DFT results

## substitutional F on the O site in amorphous In-Zn-O (In:Zn = 2:1), former O site (4 × In, originally 2.13, 2.17, 2.18, 2.24 Å), E<sub>F</sub> at CB edge, vs. 1/2 F<sub>2</sub> and 1/2 O<sub>2</sub>
DFT-HSE06 results
remark: a learned potential made the glass; not checked against measurements; one site in one model; in a larger cell the conduction band may take its electrons; includes a lasting rearrangement of the glass
defect formation energy, q = -1: 1.43 eV

## a 2-atom Ti cluster on bare GaN(10-10), lowest form found, unreacted with the surface
r2SCAN+rVV10 results
remark: this method missed its lab check; rests on an intact structure that is metastable against reacting with the surface
per-atom dissociation energy of the supported cluster into isolated adatoms: 0.16 eV
ΔE for detaching one adatom to infinite separation on the surface: 0.33 eV
formation energy per metal atom (reference: bulk metal): 0.32 eV
energy released per atom on forming the adsorbed cluster from free gas-phase atoms (positive if exothermic): 4.56 eV

## Ir on Pt's site beside a vacancy of S in free-standing monolayer 1T-PtS2
r2SCAN+rVV10 results
remark: not checked against measurements
E<sub>bind</sub> (energy cost of separating the pair) for neutral pair from neutral constituents: 0.22 eV

## gaseous Pt(MeCp)Me2, name: dimethyl(methylcyclopentadienyl)platinum
ωB97X-D3(BJ) results
Hirshfeld charge q(Pt): 0.38 e
Hirshfeld charge on the MeCp ligand: -0.03 e
Hirshfeld charge per methyl ligand: -0.18 e
Hirshfeld spin density on Pt: 0.56
Hirshfeld spin population (N<sub>α</sub> − N<sub>β</sub>) of the CpMe moiety: 0.40
Hirshfeld fragment spin population per methyl ligand: 0.02